DFT results

## NaVCl₄ (C2/c)
HSE06 hybrid DFT results
calculated smallest valence-to-conduction band separation at the same k-point: 2.69 eV

## Rb₃LaPu₂S₆ (C2/m)
HSE06 hybrid DFT results
calculated energy gap: 2.15 eV

## WRh4Zn3 (P4/mmm)
r2SCAN meta-GGA results
average interband ε₂ between 800 and 2500 nm: 27

## Rh₄Pt₅Cu (P4/mmm)
r2SCAN meta-GGA results
electronic density of states N(E_F) with SO coupling: 1.28 per eV per atom
cohesion energy calculated with SO coupling: 5.12 eV/atom

## BaSr₂Au₈Sn₃ (C2/m)
r2SCAN meta-GGA results
PDOS(E_F) of barium 5d orbitals per eV per atom of Ba: 0.44
PDOS(E_F) of strontium 4d orbitals per eV per atom of Sr: 0.38
PDOS(E_F) of gold 5d orbitals per eV per atom of Au: 0.087
PDOS(E_F) of tin 5s orbitals per eV per atom of Sn: 0.073
PDOS(E_F) of tin 5p orbitals per eV per atom of Sn: 0.60

## C₇H₁₄NNaO₉P₂ (P-1)
r2SCAN+rVV10 results
E_form: -0.90 eV/atom

## Cs2TlWCl6 (Fm-3m)
r2SCAN+U+rVV10 results
valence-band separation E_v1 − E_v2 within the VBM spin channel: 0.00 eV

## Fe3Co2Al3 (R3m)
r2SCAN meta-GGA results
C11: 344 GPa
C12: 87.8 GPa
C13: 67.9 GPa
C33: 342 GPa
C44: 58.8 GPa
C14: -45.6 GPa

## Sc₃RhAl₃Ge₂ (P-62m)
r2SCAN meta-GGA results
E_form: -0.93 eV/atom

## HfGaSi (Cmcm)
r2SCAN meta-GGA results
ε_2 at 3 eV excluding the intraband (Drude) term: 24
ε_2 at 5 eV excluding the intraband (Drude) term: 13

## TiTa₂Nb₂ (C2/m)
r2SCAN meta-GGA results
hyperbolic spectral bandwidth Δ(ħω): 0.00 eV
average interband ε₂ between 800 and 2500 nm: 47

## Ti₃Zn₅ (Cmmm)
r2SCAN meta-GGA results
average partial charge on titanium by Bader partitioning: 1.04 e
average partial charge on zinc by Bader partitioning: -0.62 e

## CoPtTe4 (C2/m)
r2SCAN+rVV10 results
DOS at the Fermi level: 0.28 per eV per atom

## Ca3Pd4Ga2 (C2/m)
r2SCAN meta-GGA results
average partial charge on calcium by Bader partitioning: 1.39 e
average partial charge on palladium by Bader partitioning: -1.04 e
average partial charge on gallium by Bader partitioning: 0.00 e

## IrIn4S (Imma)
r2SCAN meta-GGA results
cell volume per atom: 23.1 Å^3/atom

## La4AuSe2S (P2/m)
r2SCAN+rVV10 results
C44: 42.3 GPa
C55: 42.4 GPa
C66: 32.0 GPa
C15: -16.5 GPa
C25: 19.9 GPa
C35: 0.6 GPa

## C₆H₄Cl₂CuN₂ (P2₁/c)
r2SCAN+rVV10 results
principal EFG component V_zz at the Cu site: -13.7 ×10²¹ V/m²
quadrupole asymmetry parameter for copper: 0.20
Cu NQCC (absolute value): 72.7 MHz
highest ν_NQR(Cu): 36.6 MHz

## MgAgInSn (Cm)
r2SCAN meta-GGA results
principal EFG component V_zz at the Mg site: -0.67 ×10²¹ V/m²
quadrupole asymmetry parameter for magnesium: 0.18
Mg NQCC (absolute value): 3.20 MHz
highest ν_NQR(Mg): 0.955 MHz
principal EFG component V_zz at the Ag site: -2.05 ×10²¹ V/m²
quadrupole asymmetry parameter for silver: 0.26

## Li₂Bi(CO₃)(PO₄) (P2₁)
r2SCAN meta-GGA results
principal EFG component V_zz at the Bi site: 23.3 ×10²¹ V/m²
quadrupole asymmetry parameter for bismuth: 0.24
Bi NQCC (absolute value): 238 MHz
highest ν_NQR(Bi): 39.4 MHz
principal EFG component V_zz at the C site: 4.10 ×10²¹ V/m²
quadrupole asymmetry parameter for carbon: 0.26

## Hf₄BiSbP₂ (P-6m2)
r2SCAN meta-GGA results
average interband ε₂ between 800 and 2500 nm: 35

## YZr3Fe8 (R3m)
r2SCAN meta-GGA results
C11: 232 GPa
C12: 75.5 GPa
C13: 68.8 GPa
C33: 237 GPa
C44: 71.3 GPa
C14: -9.3 GPa

## warwickite MgGaO(BO₃)
HSE06 hybrid DFT results
calculated energy gap: 5.29 eV

## La₃CuZn₂ (Cmmm)
r2SCAN meta-GGA results
intraband plasma frequency: 3.71 eV
root mean square (RMS) electron velocity on the Fermi surface: 3.84 ×10⁵ m/s
ρ_0λ product: 16.4 ×10⁻¹⁶ Ω m²
lowest Drude plasma frequency: 3.64 eV
maximum plasma energy ħω_p: 3.77 eV
ρλ product along the best axis: 15.6 ×10⁻¹⁶ Ω m²

## Cs₂CdH₂Br₆ (C2/m)
r2SCAN+rVV10 shifted to the HSE06 gap results
refractive index at 589 nm in a direction 64° from the a axis: 1.78
refractive index n along [010] at λ = 589 nm: 1.86
refractive index at 589 nm at 24° to the c axis: 1.88